monoclinic hafnium molybdate (space group C2/c) / r²SCAN with HSE06 band edges / p-type pinning level above the valence band edge: 1.90 eV
Sb4Se3S3 (space group Pmc2_1) / r²SCAN+rVV10 with HSE06 band edges / p-type pinning level above the valence band edge: 0.25 eV / n-type doping limit below the CBM: 0.31 eV